Calculated properties

Au2Al2STeSe2 (C2, #5); GGA-PBEsol; formation energy per atom: -0.43 eV/atom
Ti3TaAl2C2 (P3m1); r²SCAN+D3(BJ)-ATM+SOC; formation energy per atom: -0.80 eV/atom
TiGa2Al3 (P-4m2); SevenNet-0 (machine-learned potential); formation energy per atom: -0.26 eV/atom
Al2B4As5P (Cm, #8); r²SCAN; formation energy per atom: -0.09 eV/atom
V4AgAlC2 (P-6m2, #187); HSE (remark: doubtful: it includes the strain energy of another functional's geometry); formation energy per atom: -0.47 eV/atom
La3CaAu (Pm-3m, #221); r²SCAN; formation energy per atom: -0.13 eV/atom
Fr2CdTe2 (Ibam, #72); rev-vdW-DF2 (remark: doubtful: it includes the strain energy of another functional's geometry); formation energy per atom: -0.85 eV/atom
Y2PtAg (Fm-3m); mBEEF; formation energy per atom: -0.89 eV/atom
KRbTl2O2 (Cm, #8); GGA-PBEsol; formation energy per atom: -0.97 eV/atom
Al6N2P3As (P3m1); MACE-MPA-0 (machine-learned potential); formation energy per atom: -0.63 eV/atom
In2Al2N3P (C2); GGA-PBEsol; formation energy per atom: -0.54 eV/atom
Ti4C3O (Cmmm); GGA-PBEsol; formation energy per atom: -1.43 eV/atom
MgZnSeS (I41md); GGA-PBEsol; formation energy per atom: -0.91 eV/atom
GaIn4As5 (Cm, #8); rev-vdW-DF2 (remark: doubtful: it includes the strain energy of another functional's geometry); formation energy per atom: -0.19 eV/atom
copper stannate (Pmma, #51); LDA (remark: doubtful: it includes the strain energy of another functional's geometry); formation energy per atom: -1.36 eV/atom
TeAsCl (P3m1); PET-MAD-S 1.6+D3(BJ) (machine-learned potential); formation energy per atom: -0.40 eV/atom
LuHfZr2N (P4/mmm, #123); PET-MAD-S 1.6 (machine-learned potential); formation energy per atom: -0.74 eV/atom
Ta4Mo3 (P6/mmm); PET-OMat-S (machine-learned potential); formation energy per atom: -0.02 eV/atom
Au3SnBiSb (Cmcm); r²SCAN; formation energy per atom: -0.02 eV/atom
y-yttrium disilicate; MACE-MPA-0 (machine-learned potential); formation energy per atom: -3.38 eV/atom
Ca2ScIO6 (R3, #146); r²SCAN; formation energy per atom: -2.39 eV/atom
CaRhGe3 (I4mm); PET-OMAD-S (machine-learned potential); formation energy per atom: -0.60 eV/atom
MgHgZn2Se4 (I-42m, #121); HSE; formation energy per atom: -0.86 eV/atom
TaV2Si6 (C222); r²SCAN+SOC; formation energy per atom: -0.44 eV/atom
Ta2V3CN4 (P3m1); MACE-MPA-0 (machine-learned potential); formation energy per atom: -0.81 eV/atom
SrCdS2O8 (P-3m1); HSE; formation energy per atom: -1.86 eV/atom
Nb6C2N (P312, #149); HSE; formation energy per atom: -0.80 eV/atom
ZrSn2C3 (Imm2, #44); GGA-PBEsol; formation energy per atom: 0.51 eV/atom
Mg2In (P-62m, #189); HSE (remark: doubtful: it includes the strain energy of another functional's geometry); formation energy per atom: -0.12 eV/atom
GdAgTe2 (P-421m, #113); MACE-MPA-0+D3(BJ) (machine-learned potential); formation energy per atom: -0.93 eV/atom
TaNi6Zn (P-6m2, #187); LDA (remark: doubtful: it includes the strain energy of another functional's geometry); formation energy per atom: -0.25 eV/atom
In3AlSb4 (P-43m, #215); WC (remark: doubtful: it includes the strain energy of another functional's geometry); formation energy per atom: -0.09 eV/atom